Crystal & Symmetry & System & Functional & Strain energy [meV/atom] & Mean in-plane stress (negative in compression) [GPa] \\
\hline
rhombohedral Sc2CS & R3m, rhombohedral & ε_biax = -1% in the (0001) plane & r²SCAN & 3.218 & -3.234 \\
monoclinic Cs2Al2P2S & C2/m, monoclinic & ε_biax = +2% in the (001) plane & r²SCAN & 5.529 & 1.529 \\